Compound	Symmetry	System	Theory	Remark	Equilibrium activation energy Q for diffusion via Nb vacancies in the Nb-rich limit, measured from its lowest-energy site [eV]	Q (V_Nb mechanism, equilibrium, Si-rich, from the most stable site) [eV]
hexagonal NbSi₂	P6₂22, No. 180	Mo dissolved, rich limits set by the pure elements or spontaneous vacancies, ignoring other compounds	RPBE on r2SCAN geometries	the same calculation in r2SCAN missed its lab check; this route is in doubt	8.29	6.71